| Crystal | Symmetry | System | observed | Theory | Remark | Result |
|---|---|---|---|---|---|---|
| TaNb₂N₃ (tantalum niobium nitride) | No. 164 | P substituting for N (site 4 of 4), 1/24 substitution | - | PBEsol | - | D(E) averaged from about 0.4 eV below to about 0.4 eV above E_F 0.225 states/eV per atom |
| α-PbO2-type GeO2 | Pbcn | - | GeO2 (phase not stated): formation enthalpy -131.7 kcal/mol (298 K) | SCAN | doubtful: it includes the strain energy of another functional's geometry | heat of formation -1.82 eV/atom |
| Co2Pt5Ni3 | C2/m | (100) surface, 12.2 Å film | - | r2SCAN | - | D(E) averaged from about 0.2 eV below to about 0.2 eV above E_F 0.857 states/eV per atom; spin polarisation near the Fermi level -56.33 %; maximum site-projected spin moment 2.269 μB |
| Co-Pd-Ni compound Co₂PdNi | No. 156 | - | - | MACE-MPA-0 (machine-learned potential) | - | bulk elastic modulus 187 GPa |
| Ca₈N₄Se | No. 119 | neutral interstitial Ca, 26-atom supercell | - | r2SCAN | - | maximum change in position of a host atom 2.121 Å |
| Zr₂Ge (zirconium germanide) | No. 129 | - | - | BEEF-vdW | - | heat of formation -0.63 eV/atom |
| SnTiSrBaO₆ | No. 216 | - | - | SevenNet-l3i5 (machine-learned potential) | doubtful: the cell and its end members may not have kept one structure | ΔH_mix relative to Ba₂TiSnO₆ (Fm3̄m) and Sr₂TiSnO₆ (Fm3̄m) 5.081 meV per atom |
| Sc6Ag5AuAl6 | P3 | - | - | PET-OMAD-S (machine-learned potential) | - | bulk elastic modulus 91 GPa |